{"compound": "Y2N", "space_group": "R-3m", "method": "r2SCAN+rVV10", "net magnetic moment μ [μB per atom]": 0.00}
{"compound": "Ta3TiC4", "space_group": "Pm-3m", "method": "r²SCAN", "E_f [eV atom⁻¹]": -0.81}
{"compound": "Sc7Al8WF48", "space_group": "R-3", "method": "r²SCAN", "volume [Å3/atom]": 13.2}
{"compound": "RaSr3Ti4O12", "space_group": "I4mm", "method": "G0W0@r2SCAN", "theoretical G₀W₀ quasiparticle band gap [eV]": 3.61}